DFT results

* SrHfSi3O9 [P-6c2], Hf on the Si site, at the chemical potential limit most favorable to the defect: r2SCAN with HSE06 band edges formation energy at the VBM for charge state +1 1.68 eV, formation energy at the VBM for charge state 0 2.65 eV, formation energy at the VBM for charge state -1 8.81 eV, formation energy at the VBM for charge state -2 15.00 eV
* BaSiN2 [Cmce], native N interstitial: r2SCAN with HSE06 band edges number of unpaired spins in charge state +1 2, number of unpaired spins in charge state -3 0.00